Simulation summary

## aluminium antimonide (1 0 0) surface (P4₂/mnm), slab thickness = 7.5 Å
PBEsol+D3(BJ) results
CBM depth below vacuum: 4.4 eV
expt.: AlSb (zincblende, F-43m): electron affinity 3.65 eV